When YLaB₄C₄ [P4/m, no. 83] is calculated with GGA-PBE, the bulk elastic modulus is 167 GPa.